{"compound": "polar o-phase HfO2 with Zr replacing 50% of the cations plane by plane, in adjacent cation planes normal to its b axis", "system": "Hf16Zr16O64 cell at zero stress, coherent polarization reversal in which polar layers become spacers and vice versa", "method": "r2SCAN+rVV10", "remark": "not checked against measurements", "energy of the reversed state relative to the start, with the dopants left in place [meV per formula unit]": 0.9, "spontaneous polarization (half the charge switched along c) [μC/cm²]": 53.8}